Computed values

r2SCAN on HSE06 geometries predicts that Cl on O's site next to Ge on Al's site in α-Al2O3 (R-3c) (charge +1, spin 1/2, about C1 symmetry, nucleus: O with 1 Ge at 1.83 Å and 3 Al at 1.85 to 2.02 Å, 1.83 Å from the atom with the most spin) (remark: this charge is never the stable one) has a Voronoi atomic spin population ρ of 0.106 electrons.
rev-vdW-DF2 predicts that the band of the symmetric La-F stretch of F bonded to two La (mixed with the antisymmetric La-F stretch of F bonded to four La; antisymmetric La-F stretch of F bonded to three La; one mode per cell) on fluorinated hexagonal La2O3(0001), with 15.0 F per nm² (lateral cell size 1.2 nm²) (remark: such values missed their lab check in r2SCAN+rVV10; one of several forms of this termination; less sure, as it couples to atoms that were held) has a harmonic vibrational frequency of 336 cm^-1.
rev-vdW-DF2 predicts that surface-bound Al(CH3)3 on aluminum-terminated Ni2Al3(10-11) (remark: this method missed its lab check on binding energies; some starts fell apart, so it may be short-lived) has a harmonic Gibbs free energy of adsorption at 10 Pa and 200 °C of 0.18 eV, a harmonic Gibbs free energy of adsorption at 10 Pa and 300 °C of 0.44 eV and a harmonic Gibbs free energy of adsorption at 10 Pa and 400 °C of 0.71 eV.
r2SCAN-D4//ωB97X-D3(BJ) predicts that gaseous CoOCl2 (name: dichlorooxocobalt) (remark: not checked against measurements; this method's vertical and adiabatic electronic energies are in an impossible order, so at least one is poor) has an IE_v of 11.20 eV and a first adiabatic ionization energy (cation relaxes to a rearranged structure) of 11.30 eV.
RPBE ΔSCF on r2SCAN+rVV10 geometries gives a Ti atom (in Cl3Ti; bonded to 3 Cl, and to 2 O of the surface) of the adsorbed product of the step TiCl4 → TiCl3* + Cl* on W(110), with half a layer of O in threefold hollows (2×1) (coverage 0.88 per nm²) (remark: not checked against measurements; the product may have lower forms; less sure for a transition metal in a compound) an E_B(Ti 2p3/2) + Φ(adsorbate-free surface) − E_B(Ti 2p3/2 of Ti bonded to 4 Cl in gas-phase TiCl4) of -4.26 eV.
LAK on r2SCAN geometries gives an O atom (bonded to 1 In, 1 Ga and 2 Zn; 3.20 Å from the defect) at an O vacancy (charge +2; the missing O was bonded to 2 In, 1 Ga and 1 Zn; nearest metals In at 2.0 Å, Ga at 2.1 Å, In at 2.6 Å, Zn at 2.8 Å and Zn at 3.2 Å) in non-crystalline In–Ga–Zn oxide with [In]:[Ga]:[Zn] = 3:1:2 (remark: such values missed their lab check; a learned potential made the glass; includes a lasting rearrangement of the glass; the sign means little, as η is near 1) a ¹⁷O quadrupolar coupling constant C_Q of 1.63 MHz.
a mean-field microkinetic model on optB88-vdW//rev-vdW-DF2 (worse than guessing on published processes) gives thermal atomic layer deposition of Rh on Rh(111) using [RhCl(PF3)2]2 and (CH3)2NNH2 (doses: 10 Pa for 2 s then 100 Pa for 10 s, with 5 s purges) (remark: this model missed its lab check; unlimited, CVD-like growth from an endless supply of gas, with solid Rh2P favoured; not yet steady) a net Rh atom uptake per ALD cycle at 400 °C of 2.3 atoms/nm².
RPBE on rescaled PBEsol geometries predicts that an Ir(110) slab (Fm-3m) (assuming the surface does not reconstruct) (remark: not checked against measurements) has an E_surf of 2.62 J m-2.
r2SCAN+rVV10 predicts that single Cd atom on S-deficient freestanding monolayer 1T-PtS2, with a closest pair of S atoms removed from the top and bottom surfaces (remark: not checked against measurements; the empty opening is metastable; assumes that the spin changes freely) has a barrier to cross the sheet from its landing position of 1.31 eV and an activation energy for penetration of the sheet from its lowest-energy site of 1.38 eV.
rev-vdW-DF2 on r2SCAN+rVV10 geometries predicts that one Br atom on free-standing graphene with a four-atom hole (one C and its three neighbours) whose 6 rim atoms each carry one H (remark: r2SCAN+rVV10 missed the one such barrier measured; the atom probably desorbs more easily than it passes; partly strain, at r2SCAN+rVV10's lattice constant) has an E_a for sheet penetration from the landing site of 2.01 eV.
r2SCAN+rVV10 gives the band of the Si-H stretch of SiH bonded to three Si (3 modes per cell) at the reacting site before the step Si-H* + CoCp2 → Si-C5H5* + CoH(C5H5) on H-saturated Si(100)-2×1 (two H per dimer, one on each Si) (lateral cell size 1.2 nm²) an intensity-weighted mean harmonic frequency of 2157 cm^-1, a Morse-corrected vibrational frequency of 2076 cm^-1 and a harmonic wavenumber after deuteration (H → D) of 1551 cm^-1.
ωB97M-V//ωB97X-D3(BJ) predicts that the gas-phase dissociative electron attachment e⁻ + Mg(NEtMe)2 → Mg(NEtMe) + NEtMe⁻ (remark: not checked against measurements) has a thermochemical onset at 0 K of 2.48 eV.